Calculated properties

ωB97X-D3(BJ) predicts that the gas-phase protolysis NbCl5 + CH3CH(CH3)OH → Nb(CH3CH(CH3)O)Cl4 + HCl has an entropy of reaction at 298 K and 1 bar of -14.2 J/(mol K) and a change in zero-point energy on reaction of -11.1 kJ mol⁻¹.